Simulation summary

Q: What does r2SCAN+rVV10 give for ZrAs2Se in P4mm?
A: The layer strain upon isolation from the bulk is 0.0 %, the bulk layer spacing d is 6.88 Å and the closest atomic contact between neighboring layers is 3.98 Å.